With r²SCAN, we obtain for an O vacancy with added H near the interface of SiO2 on the polar faces of GaN (SiO2/GaN interface #2 (N-polar, (000-1)), 1.4 Å on the amorphous SiO2 side) (remark: one site in one model; the passivant doesn't stay bonded at the defect; a nearby site is lower; a lower state of another sort isn't counted; includes a wider rearrangement of the stack; the same calculation in HSE06 missed its lab check) an Et − Ev (+3/+1), GaN of 1.20 eV.
With DD-PBE0 on HSE06 geometries, we obtain for Cd on Ga's site next to In on Ga's site in wurtzite GaN in P63mc (charge +1, spin 1, about C1 symmetry, nucleus: N with 3 Ga at 1.93 to 1.95 Å and 1 Cd at 2.20 Å, 3.54 Å from the atom with the most spin) an isotropic part of the nitrogen-14 hyperfine tensor of 5.40 MHz, a ¹⁴N anisotropic hyperfine constant b (A∥ = a + 2b) of 7.94 MHz, a ¹⁴N NQCC of 1.99 MHz and an integrated spin magnetization in the atom's Voronoi volume of 0.345 electrons.
With HSE06 ΔSCF on r2SCAN geometries, we obtain for an In atom (with a share of the trapped electrons; neighbours O at 2.13, 2.19, 2.23 and 2.29 Å; nearest metal In at 3.00 Å; 3.57 Å from the defect) at interstitial H (charge -1; as a hydroxyl; nearest metals Zn at 2.3 Å, Zn at 2.4 Å, Ga at 2.7 Å, Zn at 2.9 Å and Ga at 3.0 Å) in amorphous In-Ga-Zn oxide (In:Ga:Zn = 2:1:3) (remark: not checked against measurements; a learned potential made the glass; it may ionize in a larger cell; metals trap two of the electrons, and in HSE06 such forms are almost never as stable as charge +1; without the cell's charged background, about 0.2 eV higher per unit of positive charge) an In 3d core-level shift (CLS) from the mean In binding energy in the pristine film of -0.69 eV.
Calculations on Ba/Nb co-doped tetragonal HfO2 (P42/nmc) with 6.25% Ba and 12.5% Nb on the cation sites (zero stress, one Hf26Nb4Ba2O64 special quasirandom structure (SQS)) with HSE06 on r2SCAN+rVV10 geometries (remark: not checked against measurements; the tetragonal cell is distorted, and is tetragonal only on average) yield a HOMO offset relative to the polar orthorhombic Pca2_1 phase, with levels aligned at the anions of -0.47 eV and a ΔEC relative to the polar Pca21 phase (aligned at the anions) of 0.12 eV.
With binary-encounter-Bethe (BEB) theory on G0W0 levels//ωB97X-D3(BJ), we obtain for gaseous Cu(PF3) (name: (trifluorophosphine)copper) (remark: not checked against measurements) a total electron impact ionisation cross-section at 8 eV of 0.447 Å², a total electron impact ionisation cross-section at 10 eV of 0.934 Å², a total electron impact ionisation cross-section at 12 eV of 1.56 Å², a total electron impact ionisation cross-section at 15 eV of 2.39 Å², a total electron impact ionisation cross-section at 20 eV of 3.76 Å² and a total electron impact ionisation cross-section at 30 eV of 6.42 Å².
With ωB97M-V/SMD//B3LYP-D4, we obtain for the first intermediate in the aqueous cleavage of the B-O bond of B(OH)F-OSi(OH)3 (a cluster model of borosilicate glass) by F⁻ with NH4⁺ (3 further explicit waters, etchant at 1 mol/L, its parts already together, associative path; at this point: adduct) a WBI(B–O_leaving) of 0.80, a partial charge on the central B from IAO population analysis of 1.00 e and an IAO charge on the leaving O of -0.92 e.
With optB88-vdW//rev-vdW-DF2, we obtain for the reaction Co(iPr-dad)2(g) + Si2H6(g) → CoSi2(s) + 2 iPr-dad(g) + 3 H2(g) (iPr-dad: 1,4-diisopropyl-1,4-diazabutadiene) (remark: this method missed its lab check, putting depositions too far uphill) a reaction energy (electronic) of -0.86 eV, a reaction free energy at 200 °C with each gas at 1 bar of -2.86 eV, a reaction free energy at 300 °C with each gas at 1 bar of -3.24 eV and a reaction free energy at 400 °C with each gas at 1 bar of -3.62 eV.
With PBEsol (partly with r2SCAN force constants) + T-matrix and Boltzmann transport, we obtain for Mo on Si's site in 4H-SiC in P63mc (4H polytype, quasi-cubic (k) Si site, charge +1, 1 unpaired electron, no free-carrier scattering, 1e20 defects/cm³) (remark: the same calculation in r2SCAN missed its lab check on dopants that give free carriers; the defect's scattering is probably a little low; leaves out scattering by the defect's spin or reorientation; rough, as its electronic state depends on the k-points; the force constants are rough; sensitive to a small gap between the defect's levels) an in-plane (⊥ c) lattice thermal conductivity at 300 K of 153 W/(m·K) and a lattice thermal conductivity along the c axis at 300 K of 135 W/(m·K).
Calculations on a C atom (bonded to O and 2 C, and to O of the surface) of intact adsorbed hexafluoroacetylacetone (enol) on hydroxylated wurtzite ZnO(0001) (5.6 bridging OH/nm²) (adsorbed at an areal density of 0.92/nm²) with r2SCAN+rVV10 (remark: the slab has an unscreened polarization field; a bond of the surface opens) yield a d_C-O of 1.47 angstrom, a smallest bonded C–C distance of 1.51 angstrom, an upper end of the C–C bond-length range of 1.55 angstrom, a C–O bond length to the surface of 1.35 angstrom and a perpendicular height above the outermost heavy atom of the adsorbate-free substrate of 1.3 angstrom.
With r2SCAN on HSE06 geometries, we obtain for a beryllium substitutional on boron next to a carbon substitutional on nitrogen in h-BN (at the measured lattice, charge 0, spin 1, about C2v symmetry, nucleus: N with 3 B at 1.44 to 1.46 Å, 2.4 Å from the atom with the most spin, mean of 2 alike) (remark: the ground state is unsure) a ¹⁴N NQCC of 0.17 MHz and an integrated spin magnetization in the atom's Voronoi volume of 0.082 electrons.
Calculations on a sulfur substitutional on oxygen next to a titanium substitutional on hafnium in baddeleyite-type HfO2 (charge +1, spin 1/2, on the O site with 3 Hf at a mean 2.08 Å, about C1 symmetry, nucleus: O with 2 Hf at 2.06 to 2.09 Å, 1 Ti at 2.19 Å and 1 S at 2.27 Å, 2.27 Å from the atom with the most spin) with DD-PBE0 on HSE06 geometries (remark: this charge is never the stable one) yield a ¹⁷O A_iso of -60.3 MHz, a ¹⁷O dipolar hyperfine coupling T (A∥ = a_iso + 2T) of -51.4 MHz, a ¹⁷O quadrupole coupling constant of -3.96 MHz and an integrated spin magnetization in the atom's Voronoi volume of 0.309 electrons.
With PBEsol + defect scattering theory, we obtain for an added Lu atom in cubic Al2Lu in #227 (kick-out configuration on an Al site) (remark: not checked against measurements; less reliable, as a host atom has left its site) a specific residual resistivity (dilute limit) of 52.8 μΩ cm per at.%.
With HSE06 on r2SCAN geometries, we obtain for an O atom (bonded to 1 In and 2 Ga; 3.03 Å from the defect) at an O vacancy (charge 0; the missing O was bonded to 2 In and 1 Ga; nearest metals In at 1.6 Å, Ga at 1.7 Å, In at 2.6 Å, In at 3.3 Å and In at 3.6 Å) in amorphous In-Ga oxide (In:Ga = 2:1) (remark: such values missed their lab check; a learned potential made the glass) a ¹⁷O quadrupolar coupling constant C_Q of 5.83 MHz.
With r2SCAN+rVV10, we obtain for the etch step (*Ge)2(*GeF)GeF + H2O(g) → (*Ge)2(*GeF)Ge(OH) + HF(g) (H2O replacing F) on F-terminated Ge(100)-(2×1) (one F per dimer atom) (1.28 nm² surface cell) (remark: so low a frequency is only rough) a ν_imag(TS) (lower bound) of 177 1/cm.
With r2SCAN+rVV10, we obtain for a gain peak (mostly the bend of CH bonded to two C, Ir and Pt) in the infrared difference spectrum (after less before, reacting groups only, field normal to the surface, 20 cm-1 line width) of the step Pt(MeCp)Me3 → C9H15Pt* + H* (Pt(MeCp)Me3 dissociates at a C-H bond of the ring's methyl) on Ir(111), with a quarter layer of O in fcc hollows (2×2) (1.0 nm² cell) (remark: not checked against measurements; the product may have lower forms) an IR band strength gained per cell, quoted for a single line with the same peak height of 1.4 km/mol.
With r²SCAN, we obtain for O vacancy in the vicinity of the a-HfO2/a-La2O3 interface (4.5 Å from interface 2 in a-La2O3, coordinated by 4 La) (remark: one site in one model; the glass itself may hold the carrier; a lower electronic state wasn't relaxed; the same calculation in HSE06 missed its lab check) an Et − Ev (+1/0), a-La2O3 of 3.40 eV.